Computed values

When ordered Mg0.75Cd0.25O (Pmn2_1) is calculated with HSE06, the net magnetic moment μ is 0.0 μB per atom. We ran r²SCAN on AgGe2SbTe4 (R-3m) and found that its net magnetic moment μ is 0.0 μB per atom. We ran r²SCAN on Y4PtGa12 (Im-3m) and found that its net magnetic moment μ is 0.0 μB per atom. We ran r²SCAN on CdZnO2 (Pmc21) and found that its net magnetic moment μ is 0.0 μB per atom. When Ti4N3Cl2 (P-3m1) is calculated with vdW-DF3-opt2, the net magnetic moment μ is 0.0 μB per atom. We ran r²SCAN on Na2CaMg3Al2S8 (P1) and found that its net magnetic moment μ is 0.0 μB per atom. We ran LDA on ErHg2In (Fm-3m) (remark: 4f moments left out) and found that its net magnetic moment μ is 0.0 μB per atom. We ran r²SCAN on Mn4CoNi3 (Im-3m) and found that its net magnetic moment μ is 2.4 μB per atom. When SrTa2Si4O14 (Pc) is calculated with r²SCAN, the net magnetic moment μ is 0.0 μB per atom. We ran HSEsol on Cu2ZnNiO4 (P4_122) and found that its net magnetic moment μ is 0.0 μB per atom. When Ti2TaWC4 (P2/m) is calculated with r²SCAN, the net magnetic moment μ is 0.0 μB per atom. When Mo3Re (Pm-3n) is calculated with r²SCAN, the net magnetic moment μ is 0.0 μB per atom. When Ge7Se (C2/m) is calculated with HSE06, the net magnetic moment μ is 0.0 μB per atom. When TiBeGe (P6_3/mmc) is calculated with PBEsol, the net magnetic moment μ is 0.0 μB per atom. We ran r²SCAN on Be3B8O6N6 (Pmm2) and found that its net magnetic moment μ is 0.0 μB per atom. When YCuZn12 (Fm-3c) is calculated with LDA, the net magnetic moment μ is 0.0 μB per atom. When Zr9S2 (P2_1/c) is calculated with r²SCAN, the net magnetic moment μ is 0.0 μB per atom. We ran r²SCAN on CuNiTe2 (P-3m1) and found that its net magnetic moment μ is 0.0 μB per atom. We ran r²SCAN on Al3Si9O3N13 (P6_3/m) and found that its net magnetic moment μ is 0.0 μB per atom. When tungsten phosphide (I4_1md) is calculated with r²SCAN, the net magnetic moment μ is 0.0 μB per atom. When Ba3NiC6 (P63/m) is calculated with r²SCAN, the net magnetic moment μ is 0.0 μB per atom. We ran r²SCAN on TaIr2B2 (Cc) and found that its net magnetic moment μ is 0.0 μB per atom. When B2 HfCo (Pm-3m) is calculated with PBEsol (remark: the magnetic order is undecided), the net magnetic moment μ is 0.3 μB per atom. We ran r²SCAN on Sc4AlB6 (Cmmm) and found that its net magnetic moment μ is 0.0 μB per atom.